low-density amorphous InGaZnO4 (5.24 g/cm³), In atom (bonded to 5 O; 3.77 Å from the defect) at an O vacancy holding one H (charge +1; as H on metal; the missing O was bonded to 1 In, 1 Ga and 1 Zn; nearest metals Ga at 1.6 Å, Zn at 2.1 Å, In at 2.5 Å, Zn at 3.0 Å and In at 3.6 Å); HSE06 on r²SCAN geometries (remark: such values missed their lab check, which had only other elements; a learned potential made the glass); quadrupole coupling C_Q of ¹¹⁵In 212 MHz